Task: estimate the rev-vdW-DF2 result for the band of the Si-O stretch of OH bonded to Si (mixed with the motion of the slab's own bonds; the lower in wavenumber of 2 such; one mode per cell) at the reacting site after the step O-H* + HfCl4 → O-HfCl3* + HCl on α-cristobalite SiO2(101) with 4.9 single silanols per nm² (1.6 nm² cell) (remark: not checked against measurements; the product may have lower forms).
Answer: IR intensity per cell with the field normal to the surface 35 km/mol

Task: estimate the PBEsol result for the band of the wag of SiH2 bonded to C and Ge (mixed with the rock of CH3 bonded to Si; one mode per cell) at the reacting site after the step SiH3CH3(g) → SiH2CH3* + H* (at the two atoms of one dimer (bare Si and bare Ge)) on bare Si(001)-2×1 (2.4 nm² supercell) (remark: not checked against measurements; the product may have lower forms).
Answer: IR intensity per cell with the field normal to the surface 9.9 km/mol